First-principles data

DFT-PBEsol gives Ta2NbMo3C3 [P3m1] (remark: without LO-TO splitting) a top zone-centre optical mode of 667 cm^-1. PET-OMat-S (machine-learned potential) predicts that tetragonal Mn-Pt compound Mn3Pt2 [P4/mmm] (+2% uniaxial strain along [100], other dimensions held) (remark: not the ground state; without LO-TO splitting) has a top zone-centre optical mode of 250 cm^-1. rev-vdW-DF2 predicts that monoclinic Cd6Se2Te3S [C2] has a density of electronic states g(E) within roughly 0.4 eV on either side of the Fermi level of 0.281 states/eV per atom. MACE-MPA-0 (machine-learned potential) predicts that Al4Ge [I4/m] has a formation enthalpy of 0.07 eV per atom. DFT-r2SCAN predicts that Hf3ZrB2S2 [P3m1] has a bulk resistivity at room temperature of 24.7 micro-ohm cm. DFT-HSE06 gives monoclinic BaCd3Sn2O8 (barium cadmium tin oxide) [Pm] an electron effective mass of 0.25 m_e. N12-SX predicts that orthorhombic Sc-Fe-Ru-In compound Sc2FeRuIn2 [Amm2] (+3.6% uniaxial strain along [100]) (remark: doubtful: the k-points may have missed a band edge, or a crossing of bands) has a computed band-gap energy of 0.76 eV. DFT-HSE06 predicts that rhombohedral In2C3N6 [R32] has a formation enthalpy of 0.13 eV per atom. WC predicts that rhombohedral SrRuHgH6 (strontium ruthenium mercury hydride) [R3m] (remark: doubtful) has an electron effective mass of 1.96 m_e. MACE-MPA-0 (machine-learned potential) predicts that rhombohedral InGa6P7 (indium gallium phosphide) [R3m] has a lowest optical-branch frequency at the BZ center (negative for an imaginary mode) of 39.37 cm^-1. DFT-r2SCAN gives hexagonal Hf-Sn compound Hf2Sn [P63/mmc] a bulk resistivity at room temperature of 35.6 micro-ohm cm. DFT-PBEsol predicts that hexagonal La-Ir-Au compound LaIrAu [P-6m2] (remark: without LO-TO splitting) has a top zone-centre optical mode of 164 cm^-1. DFT-r2SCAN gives rhombohedral AuGeAs [R3m] a formation enthalpy of -0.04 eV per atom. r²SCAN+D3(BJ) predicts that monoclinic NbV3S10 (niobium vanadium sulfide) [Pm] has a mass density of 3.212 g/cc, a mean nearest-neighbor separation of 2.175 Å, a unit-cell parameter a of 7.710 Å, a lattice parameter b of 4.515 Å, a lattice constant c of 8.423 Å and a β angle of the conventional unit cell of 93.13 °. MACE-MPA-0 (machine-learned potential) predicts that tetragonal ZrTiTa2Ge2 (zirconium titanium tantalum germanide) [I4mm] has a maximum phonon frequency at Γ (simulation cell) of 242.8 cm^-1. PET-OMat-S (machine-learned potential) predicts that orthorhombic Zr3Co4Ge4 (zirconium cobalt germanide) [Immm] (-1.6% biaxial strain in the (001) plane) (remark: without LO-TO splitting) has a top zone-centre optical mode of 312 cm^-1.